Computed values

1. Ca5Sn4 (C2/m): r²SCAN (remark: metallic, and in good metals electrons carry most of the heat) bulk over shear modulus 1.53, longitudinal sound speed 4.27 km/s, transverse sound speed 2.52 km/s, mean sound speed 2.79 km/s, Debye temperature 265 K, minimum lattice thermal conductivity 0.53 W/(m K)
2. Ca2Mg3Sr (P4/mmm): r²SCAN (remark: metallic, and in good metals electrons carry most of the heat) bulk over shear modulus 1.80, longitudinal sound speed 4.60 km/s, transverse sound speed 2.60 km/s, mean sound speed 2.89 km/s, Debye temperature 268 K, minimum lattice thermal conductivity 0.53 W/(m K)
3. AgMgPtSc (F-43m): r²SCAN (remark: metallic, and in good metals electrons carry most of the heat) bulk over shear modulus 2.89, longitudinal sound speed 4.28 km/s, transverse sound speed 2.08 km/s, mean sound speed 2.34 km/s, Debye temperature 268 K, minimum lattice thermal conductivity 0.69 W/(m K)
4. NbRu3Ta2 (Pmma): r²SCAN (remark: metallic, and in good metals electrons carry most of the heat) bulk over shear modulus 3.30, longitudinal sound speed 5.26 km/s, transverse sound speed 2.44 km/s, mean sound speed 2.75 km/s, Debye temperature 327 K, minimum lattice thermal conductivity 0.90 W/(m K)